## Al$_{2}$Ge$_{2}$O$_{7}$ (#15), (001)-oriented surface, slab thickness = 13.7 Å
HSE06@PBE results
calculated lowest direct band-gap energy E$_{dir}$: 5.386 eV